Simulation summary

We ran r²SCAN+U on AgPb₂Cu₂V₃O₁₂ [I4₁/acd] (remark: the magnetic order is undecided) and found that its largest atomic moment is 0.75 μB, its magnetisation is 0.09 T and its lead of parallel spins over the best other order is 0.0 meV per magnetic atom. When Li2Zr4N5 [P-3m1] is calculated with r²SCAN, the resistivity at 300 K is 54.0 μΩ cm. When CsNaCaI₃Br [Cmc2₁] is calculated with r²SCAN, the computed band gap is 3.94 eV. When CuZnAlWN₄ [I-4] is calculated with HSE06, the computed least direct gap is 2.52 eV, the density is 7.00 g/cm³ and the energy above competing phases is 111 meV/atom. We ran full matrix elements in PBEsol, on HSE06's bands on copper aluminium disulphide [Pmc2₁] (carriers: electrons) and found that its electron mobility from full matrix elements is 540 cm²/(V s). We ran r²SCAN+rVV10 on ordered Rb₀.₅K₀.₅GaO₂ [Pbca] and found that its computed band gap is 3.72 eV. We ran r²SCAN on Ag₃Au₃In [R3] and found that its root-mean-square Fermi velocity is 11.72 10⁵ m/s. When disodium selenite [P2₁/c] is calculated with r²SCAN+rVV10, the density is 3.58 g/cm³, the energy above competing phases is -119 meV/atom and the cohesive energy is 3.86 eV/atom. In the lab, Na2SeO3 (P21/c) shows a density of 3.4 g/cm³ (monoclinic). We ran r²SCAN on the (010) surface of Bi8Zr3Ti5O28 [P1] and found that its surface energy is 0.93 J/m². When ordered Hf₀.₇₅Ti₀.₂₅N [I4/mmm] is calculated with PBEsol, the energy of formation is -1.87 eV per atom. We ran r²SCAN on HgGa₂O₄ [Pnma] and found that its energy of formation is -1.57 eV per atom. We ran r²SCAN+U on Mg8Ni3Mn2O13 [P1] and found that its energy of formation is -2.46 eV per atom. We ran r²SCAN on Li₆Al₂Si [P-3m1] and found that its phonon-limited resistivity at 300 K along the best direction in r2SCAN is 16.90 μΩ cm, its ratio of the highest to the lowest resistivity by direction in r2SCAN is 3.86, its phonon-limited resistivity at 77 K by Ziman's formula in r2SCAN is 2.46 μΩ cm, its rise of the phonon-limited resistivity with temperature at 300 K in r2SCAN is 0.401 % per K, its Drude lifetime of the electrons at 300 K in r2SCAN is 13.7 fs and its plasma energy in r2SCAN is 3.99 eV. We ran r²SCAN on Li₁₀ZnP₄ [P-43m] and found that its net moment is 0.00 μB per atom. When VW₂Si₆ [I4/mmm] is calculated with Meep, on r²SCAN, the wire-grid extinction ratio at 365 nm is 46.3 dB and the wire-grid transmittance at 365 nm is 52 %. We ran r²SCAN on the (01-12) surface of LiInP [P-3m1] and found that its surface energy is 0.59 J/m².